First-principles data

Q: What does r2SCAN+rVV10 give for Rb2SnTeSe2 in P-1?
A: The EFG V_zz (Sn) is -12.4 ×10²¹ V/m², the η_Q(Sn) is 0.82, the EFG V_zz (Te) is 63.8 ×10²¹ V/m² and the η_Q(Te) is 0.02.

Q: What does r2SCAN+rVV10 give for Ca3BiSb in Pmmn?
A: The EFG V_zz (Bi) is -21.0 ×10²¹ V/m², the η_Q(Bi) is 0.62, the absolute value of the nuclear quadrupole coupling constant of bismuth is 215 MHz, the highest nuclear quadrupole resonance frequency of bismuth is 34.6 MHz, the EFG V_zz (Sb) is -4.09 ×10²¹ V/m² and the η_Q(Sb) is 0.09.

Task: estimate the r²SCAN result for LaYRh in P21/c.
Answer: EFG V_zz (La) 4.30 ×10²¹ V/m², η_Q(La) 0.20, absolute value of the nuclear quadrupole coupling constant of lanthanum 21.4 MHz, highest nuclear quadrupole resonance frequency of lanthanum 4.57 MHz, EFG V_zz (Y) 9.35 ×10²¹ V/m² and η_Q(Y) 0.87

Q: What does r2SCAN+U give for BaNi(SeO3)2 in C2/c?
A: The EFG V_zz (Ba) is -7.38 ×10²¹ V/m², the η_Q(Ba) is 0.02, the absolute value of the nuclear quadrupole coupling constant of barium is 42.1 MHz, the highest nuclear quadrupole resonance frequency of barium is 21.0 MHz, the EFG V_zz (Ni) is 15.8 ×10²¹ V/m² and the η_Q(Ni) is 0.14.